When BaMg$_6$Ag$_4$ (11$\bar{2}$0) (No. 187) is calculated with r²SCAN, the work function is 3.39 eV. When RbPt$_5$Ge$_3$ (No. 63) is calculated with r²SCAN, the density is 12.53 g/cm³, the energy above competing phases is 3 meV/atom, the cohesive energy is 4.98 eV/atom and the states at Fermi level is 0.35 per eV per atom.